DFT results

GaAlSb2 (P-4m2, no. 115), Rh atom occupying a Ga lattice site (Rh_Ga), ordered phase of the alloy by HSE06 => nearest-neighbor Rh-Sb distance (charge state +1) 2.55 Å, Rh off-site displacement, q = +1 0.10 Å, nearest-neighbor Rh-Sb distance (charge state 0) 2.54 Å, Rh off-site displacement, q = 0 0.27 Å, nearest-neighbor Rh-Sb distance (charge state -1) 2.59 Å, Rh off-site displacement, q = -1 0.04 Å